[rev-vdW-DF2] outward O diffusion at Ru(10-10), 1.4 O atoms/nm², from the most stable subsurface site within 2.15 Å of the surface to the most stable surface site: effective barrier for the overall process, ZPE not included = 0.11 eV, barrier zero-point correction ΔZPE = -0.02 eV, frequency prefactor evaluated at 300 °C = 7.8e+12 s⁻¹
[ωB97M-V//ωB97X-D3(BJ)] gas-phase abstraction Ir(EtCp)(cod) + CH3 → Ir(cyclo[CH2CH2CHCHCH2CHCHCH])(EtCp) + CH4, cod: 1,5-cyclooctadiene (remark: this method missed its lab check on activation energies): ΔH‡(298 K) relative to separated reactants on the doublet surface = 35.7 kJ/mol